Calculated properties

DFT-PBEsol run on MgGa2Se2STe (P1) finished: average ε_∞ = 7.107, orientationally averaged refractive index in the long-wavelength limit = 2.666
DFT-PBEsol run on monoclinic SrCaBi2B2S8 (Cm, no. 8) finished: average ε_∞ = 7.298, orientationally averaged refractive index in the long-wavelength limit = 2.701
DFT-r2SCAN run on MoWN4 (Pmm2) finished: average ε_∞ = 14.00, orientationally averaged refractive index in the long-wavelength limit = 3.742
DFT (LDA) run on zinc metagermanate ilmenite finished: average ε_∞ = 4.309, orientationally averaged refractive index in the long-wavelength limit = 2.076, optical anisotropy Δn (n_e − n_o) = -0.033
DFT-PBEsol run on tetragonal FrNaTe (P4/nmm, no. 129) finished: average ε_∞ = 4.793, orientationally averaged refractive index in the long-wavelength limit = 2.189, optical anisotropy Δn (n_e − n_o) = -0.026
DFT-PBEsol run on monoclinic Cd3PBrI2 (Pm, no. 6) (remark: doubtful) finished: average ε_∞ = 5.538, orientationally averaged refractive index in the long-wavelength limit = 2.353
DFT-r2SCAN run on rhombohedral Hf3Ge3N8 (R-3m, no. 166) finished: average ε_∞ = 7.681, orientationally averaged refractive index in the long-wavelength limit = 2.772
r2SCAN+D3(BJ)-ATM run on rhombohedral LuGaAl2Se6 (R3m, no. 160) (remark: doubtful) finished: average ε_∞ = 6.215, orientationally averaged refractive index in the long-wavelength limit = 2.493
DFT-PBEsol run on triclinic SrAu2SiS3Se (P1, no. 1) (remark: doubtful) finished: average ε_∞ = 7.161, orientationally averaged refractive index in the long-wavelength limit = 2.676
BLYP run on AgBr (P42/mnm) (remark: doubtful) finished: average ε_∞ = 4.039, orientationally averaged refractive index in the long-wavelength limit = 2.010 [observed: AgBr (NaCl type, Fm-3m): electronic permittivity = 4.62; AgBr (bromargyrite, Fm-3m): refractive index = 2.252 (at 589 nm)]
SOGGA run on PbCO2Cl (C2/m), +2% biaxial strain in the (010) plane, other dimensions held finished: average ε_∞ = 4.443, orientationally averaged refractive index in the long-wavelength limit = 2.108
DFT-PBEsol run on tetragonal CdZnSi2As4 (I-4, no. 82) (remark: doubtful) finished: average ε_∞ = 13.57, orientationally averaged refractive index in the long-wavelength limit = 3.684
DFT-PBEsol run on Sn2Cd2SeTe3 (Pm) (remark: doubtful) finished: average ε_∞ = 13.13, orientationally averaged refractive index in the long-wavelength limit = 3.624
DFT-PBEsol run on orthorhombic Ga4CO4 (Cmc2_1, no. 36) finished: average ε_∞ = 4.096, orientationally averaged refractive index in the long-wavelength limit = 2.024
DFT-PBEsol run on orthorhombic ZnMg3SeTeS2 (Pmm2, no. 25) finished: average ε_∞ = 5.334, orientationally averaged refractive index in the long-wavelength limit = 2.310
EV93 run on rhombohedral RbCa2O6At (R-3, no. 148), lattice parameters set to RbSr2O6At values finished: average ε_∞ = 3.376, orientationally averaged refractive index in the long-wavelength limit = 1.837
DFT-r2SCAN run on MoW2N6 (C222), at 0.5 GPa (remark: doubtful) finished: average ε_∞ = 10.21, orientationally averaged refractive index in the long-wavelength limit = 3.196
DFT-PBEsol run on trigonal CaZn7O8 (P3m1, no. 156), +2.25% biaxial strain parallel to (10-10) (remark: doubtful) finished: average ε_∞ = 4.905, orientationally averaged refractive index in the long-wavelength limit = 2.215
DFT-PBEsol run on cubic caesium silver indium chloride, lattice parameters set to Cs2AgBiCl6 values (remark: doubtful) finished: average ε_∞ = 3.737, orientationally averaged refractive index in the long-wavelength limit = 1.933
DFT-PBEsol run on tetragonal Na2InPS4 (I-42m, no. 121) finished: average ε_∞ = 5.688, orientationally averaged refractive index in the long-wavelength limit = 2.385, optical anisotropy Δn (n_e − n_o) = 0.213
DFT-PBEsol run on monoclinic AgZn2AlSO3 (Cm, no. 8) (remark: doubtful) finished: average ε_∞ = 5.651, orientationally averaged refractive index in the long-wavelength limit = 2.377
DFT-r2SCAN run on monoclinic In2H2O2SeS (Pm, no. 6) finished: average ε_∞ = 4.675, orientationally averaged refractive index in the long-wavelength limit = 2.162
r2SCAN+D3(BJ) run on triclinic BeCdGeSO3 (P1, no. 1) finished: average ε_∞ = 4.026, orientationally averaged refractive index in the long-wavelength limit = 2.006
DFT-r2SCAN run on tetragonal Fr2LuAgI5Br (I4mm, no. 107) finished: average ε_∞ = 3.909, orientationally averaged refractive index in the long-wavelength limit = 1.977, optical anisotropy Δn (n_e − n_o) = -0.046